gaseous Ta(CH3S)Br4; ωB97X-D3(BJ); dipole moment: 2.12 D
gaseous W(GeH2F)F5; ωB97X-D3(BJ); dipole moment: 1.55 D